[SevenNet-0 (machine-learned potential)] tetragonal Ni2Ta5 (I4/mmm): shear modulus (Hill average) = 35.00 GPa, Young's modulus (Hill average) = 99.72 GPa, elastic constant C11 = 271.2 GPa, elastic constant C12 = 222.2 GPa, elastic constant C13 = 196.3 GPa, elastic constant C33 = 233.5 GPa
[SevenNet-0 (machine-learned potential)] rhombohedral ordered Rb0.5K0.5H (R3m): shear modulus (Hill average) = 7.50 GPa, Young's modulus (Hill average) = 19.14 GPa, elastic constant C11 = 26.93 GPa, elastic constant C12 = 10.10 GPa, elastic constant C13 = 5.94 GPa, elastic constant C33 = 30.28 GPa
[SevenNet-0 (machine-learned potential)] tetragonal CdBa2Te2F2 (P-4m2): shear modulus (Hill average) = 13.07 GPa, Young's modulus (Hill average) = 34.79 GPa, elastic constant C11 = 57.80 GPa, elastic constant C12 = 23.85 GPa, elastic constant C13 = 26.70 GPa, elastic constant C33 = 41.45 GPa
[DFT-PBEsol] tetragonal Cd6S3Se2Te (P-4m2): shear modulus (Hill average) = 15.83 GPa, Young's modulus (Hill average) = 43.26 GPa, elastic constant C11 = 82.19 GPa, elastic constant C12 = 33.55 GPa, elastic constant C13 = 47.69 GPa